Computed values

Within HSE12, hexagonal BaCaAs₂ [P6̄m2] is found to have a volume of 31.3 Å³/atom.